Simulation summary

compound	symmetry	method	energy separation between the two highest valence bands [eV]
I2BrCl	Cmc21	r2SCAN+rVV10	0.00
C₁₀H₁₅Br₂N₃Zn	#2	r2SCAN+rVV10	0.01
rhombohedral potassium iodate	-	r2SCAN	0.85
BiAs₂S₄	#1	r2SCAN+rVV10	0.26